Calculated properties

With PBEsol+DMFT, we obtain for MoReVO₈ (#156) a theoretical band gap of 0.37 eV.
With r²SCAN, we obtain for ordered Ta₃W₀.₅Mo₀.₅(100) surface (#139) (11.4-Å-thick slab) (remark: doubtful) a density of states within about 0.2 eV of the Fermi level of 0.889 states/eV per atom.
With HSE, we obtain for GaZnPdRh(110) surface (#216) (8.5-Å-thick slab) a theoretical band gap of 0.00 eV.
With r²SCAN, we obtain for In₃S₄ (#227) a bulk modulus of 63 GPa.
With r²SCAN, we obtain for InAgTeSe (#24) a mean distance from Se to its 4 nearest neighbours of 2.658 Å.
Calculations on In₃RhIr₂Mg₃(101̄0) surface (#189) (6.6-Å-thick slab) with HISS yield a theoretical band gap of 0.00 eV.
With HSE, we obtain for InTi₄SiC₂ (#187) a density of states within about 0.4 eV of the Fermi level of 0.297 states/eV per atom.
Calculations on a Cu dopant on an Ag site in Ag₂AuCa₄ (#166) (substitution level 1/8) with HSE yield a density of states within about 0.4 eV of the Fermi level of 0.584 states/eV per atom.